Hg2(HF)(OH)2F2 (space group P21) | G₀W₀@r²SCAN | calculated G0W0 band gap: 4.80 eV
MnAl2O5 (010) surface (space group Cc) | r2SCAN | γ_surf: 2.08 J/m^2
TaNbS6 (space group P-1) | r²SCAN+rVV10 | formation energy from the elements: -0.92 eV/atom
Y7Zr8N16 (space group R-3m) | PBEsol | magnetic moment: 0.00 μ_B/atom
Be3GePN5 (space group C2) | r2SCAN | bulk modulus B0: 226 GPa
Ni2CuAl (space group I4/mmm), (112) surface | RPBE | E_ads(O) from RPBE: -0.11 eV | E_ads(C) from RPBE: 2.56 eV | carbon adsorption energy minus oxygen adsorption energy calculated with the RPBE functional: 2.67 eV
H4Si2C2OF2 (space group Imm2) | G0W0 with the Bethe-Salpeter equation (from r²SCAN) | calculated optical band gap (G0W0-BSE): 7.37 eV | lowest direct excitonic transition energy from G₀W₀ and the Bethe–Salpeter equation: 7.37 eV | calculated binding energy of the exciton associated with the optical gap: 0.97 eV
SrLu2S4 (space group Cmcm) | HSE06 | calculated band gap: 2.19 eV